Simulation summary

Rh2PtIn [I4/mmm, no. 139] by SG4 → E_form -0.20 eV per atom
Ta2Rh [I4/mcm, no. 140] by r²SCAN → E_form -0.33 eV per atom
WGa2 [R-3m, no. 166] by r²SCAN → near-Fermi-level density of states (DOS, window half-width ≈ 0.2 eV) 0.588 states/eV per atom
La2Rh4NiPdB2 [I4/mmm] by PBEsol+DMFT → calculated VBM–CBM gap 0.00 eV
gamma-Si3N4 [Fd-3m, no. 227], +2.4% uniaxial strain along [001] by r²SCAN → calculated direct band gap 3.801 eV [experiment: unstrained Si3N4 (c (cubic), Fd-3m): band gap 4.8 eV]
TiRu4Al3 [P4/mmm, no. 123] by PET-OMat-S (machine-learned potential) → second-order elastic constant C44 101.5 GPa, ν (Hill average) 0.295, polycrystalline longitudinal sound velocity 6.388 km/s, polycrystalline transverse sound velocity 3.445 km/s, Debye characteristic temperature from elastic data 476.7 K
GeSi4C5 [Imm2, no. 44] by GLLB-SC → calculated VBM–CBM gap 2.46 eV
WRh [Pmma, no. 51], +2.4% biaxial strain in the (010) plane by r2SCAN+SOC → near-Fermi-level density of states (DOS, window half-width ≈ 0.2 eV) 0.756 states/eV per atom, Fermi-surface average of vF 4.930 10⁵ m/s, ΔE vs. the undeformed cell 33.77 meV/atom, average in-plane stress (σxx + σyy)/2 (tensile > 0) 14.76 GPa
K3HCl2 [P-3m1, no. 164], +0.75% uniaxial strain along [11-20] by PET-OMat-S (machine-learned potential) → cell volume per atom 29.8 A^3/atom
FeHfF6 [R-3m, no. 166] by r2SCAN+rVV10 → cell volume per atom 16.5 A^3/atom
Ru3Al [Fm-3m, no. 225], on the lattice of Fe3Al by PBEsol → near-Fermi-level density of states (DOS, window half-width ≈ 0.2 eV) 0.929 states/eV per atom, Fermi-surface average of vF 2.335 10⁵ m/s
SiSn [Pmma, no. 51] by HSE06 → calculated VBM–CBM gap 0.27 eV
TaTi2N3 [R32] by MS-B86bl → E_form -1.19 eV per atom
Pt4InGa3Ge4 [P-43m, no. 215] by HSE06 → cell volume per atom 18.3 A^3/atom
NbZn [P2_1/m, no. 11] by r2SCAN+rVV10 (remark: doubtful) → Fermi-surface average of vF 3.265 10⁵ m/s
CaCuNiGa2 [I-4m2, no. 119] by HSE06 → E_form -0.34 eV per atom
Sc2GaAlN4 [P4/mmm, no. 123] by WC → CBM effective mass 0.29 mₑ
Ba3MgN [Pm-3m, no. 221] by PET-MAD-S 1.6 (machine-learned potential) → E_form -0.31 eV per atom
RuRh4Al5 [P4/mmm, no. 123] by HSEsol → cell volume per atom 12.8 A^3/atom
ZnAlBTe4 [I-4, no. 82] by OFR2 → E_form -0.21 eV per atom
AgBiF4 [I4_1/amd, no. 141], +0.8% biaxial strain in the (001) plane by HSE06 (remark: without LO-TO splitting) → highest optical phonon frequency at Γ 417 cm⁻¹
Y2CBr2 [R-3m], +3.6% shear strain between [11-20] and [0001] by HSE06+D3 → calculated VBM–CBM gap 1.62 eV
CaLaAuGa [F-43m] by HSE06 → near-Fermi-level density of states (DOS, window half-width ≈ 0.2 eV) 0.510 states/eV per atom, Fermi-surface average of vF 5.928 10⁵ m/s
InAl3PAs3 [Pmm2], -3% uniaxial strain along [010] by PBEsol (remark: without LO-TO splitting) → highest optical phonon frequency at Γ 421 cm⁻¹
Mg2CdCuS4 [R3m] by SG4 → near-Fermi-level density of states (DOS, window half-width ≈ 0.2 eV) 0.549 states/eV per atom
BaVBiO6 [P312, no. 149] by PET-OMAD-S (machine-learned potential) → modulus of rigidity (Hill average) 29.42 GPa, modulus of elasticity (Hill average) 78.71 GPa, second-order elastic constant C11 172.6 GPa, second-order elastic constant C12 105.5 GPa, second-order elastic constant C13 43.70 GPa, second-order elastic constant C33 82.22 GPa
1T-HfS2 by LDA → calculated VBM–CBM gap 0.60 eV [experiment: band gap 1.96 eV (indirect)]
Sr2PtSe [R-3m, no. 166] by TASK → CBM effective mass 0.31 mₑ
Ta5Pt [C2/m, no. 12] by AM05 → near-Fermi-level density of states (DOS, window half-width ≈ 0.2 eV) 0.665 states/eV per atom
SnGeSe2 [Cm, no. 8] by r2SCAN+rVV10 → highest Γ-point phonon frequency of the simulation cell 240.2 cm⁻¹, mixing enthalpy with respect to I4/m GeSe and I4/m SnSe 7.789 meV/atom
CrSi2 [P4/mmm, no. 123] by PBEsol (remark: not the ground state) → lowest optical-branch frequency at the BZ center (negative for an imaginary mode) 208.5 cm⁻¹
Ba4H4At3I [I4mm] by HSE06 → calculated direct band gap 3.586 eV